Calculated properties

According to r2SCAN+rVV10, amorphous AsSe$_{4}$ (remark: a learned potential made the glass) has a density of 4.279 g/cm^3, a Young's modulus of 12.3 GPa, an average coordination number Z of 2.20, an average bond length of 2.396 Å and an E$_{form}$ of 0.0311 eV/atom.

At the r2SCAN meta-GGA level, amorphous Zn56Ge28W16 oxide (remark: a learned potential made the glass) shows an ε(0) of 11.7.